Computed values

[rev-vdW-DF2] S3 Se3 Ti2 V1 (Cm, #8), on the lattice of Mo2VS3Se3: mean distance to the nearest neighbour = 2.413 Å, mean distance from the Ti site to its 6 nearest neighbours = 2.490 Å
[evGW0@PBEsol] As1 Ba1 Ca1 H1 (P6_3mc, #186), on the lattice of BaCaPH: calculated band gap = 2.70 eV
[PBEsol] Bi1 Ca2 La1 O6 (C2/m, #12): calculated smallest direct gap = 1.717 eV
[HSE06] Au4 Zr1 (I4/m, #87), +2% biaxial strain in the (001) plane, other dimensions held: calculated band gap = 0.00 eV
[r2SCAN] Be1 Cu3 S4 (P-43m, #215): density of states within about 0.2 eV of the Fermi level = 0.536 states/eV per atom, shear modulus (Hill average) = 33.22 GPa, Young's modulus (Hill average) = 89.03 GPa, elastic constant C11 = 124.4 GPa, elastic constant C12 = 76.82 GPa, elastic constant C44 = 41.56 GPa
[r2SCAN] GaAl2N2As (P3m1): volume = 13.9 Å³/atom
[r2SCAN] Al2 Co3 (R-3m, #166), +1.6% uniaxial strain along [0001], other dimensions held: density of states within about 0.2 eV of the Fermi level = 0.620 states/eV per atom, spin polarisation near the Fermi level = -38.92 %, largest spin moment on one atom = 1.285 μB, energy relative to the unstrained cell = 2.874 meV/atom, uniaxial stress, positive in tension = 4.428 GPa
[HISS+SOC] Os1 Pt3 Si4 Y2 (P-4m2, #115), +1.2% biaxial strain in the (001) plane: calculated band gap = 0.00 eV